Crystal	Space group	Functional	Formation energy from the elements [eV per atom]
Sr₂CuSn₃	Cm, No. 8	PBEsol	-0.49